Calculated properties

At the r2SCAN+rVV10 level, rhombohedral PtCoO2 (0001) deposited on cubic NaI (100) (remark: this method failed a lab check: work of separation) shows a work of separation (WoS) of 1.21 J/m^2.